Compound, Space group, System, Method, Remark, Volume per atom [Å^3/atom]
AgCo, P4/mmm, -, WC, -, 13.8
Ba2NiO6Re, Fm-3m, -, DFT-r2SCAN, doubtful, 13.0
Ag2GeMgSe4, Fmm2, -, PET-MAD-S 1.6 (machine-learned potential), -, 25.8
TaNb6WC4, P3m1, at 4 GPa, DFT-r2SCAN, -, 13.6
Au2In3Zn, Pn-3m, -, optPBE-vdW, -, 24.0
B3GaNP3, Pm, -, DFT-PBEsol, -, 11.8
Cd3FeLu4, P4/mmm, -, GAM, -, 24.3
ordered PbS0.25Se0.5Te0.25, P2/m, -, DFT-r2SCAN, -, 30.1
Co4NaO8Y, F-43m, -3% (001) biaxial strain, DFT-PBEsol, -, 10.2
RhSnTe, P21/c, -, MACE-MPA-0 (machine-learned potential), -, 23.0
GaY4Zn3, R-3m, at 3 gigapascals, DFT-r2SCAN, -, 21.8
Cr8TaZr3, R3m, -, DFT-r2SCAN, -, 14.6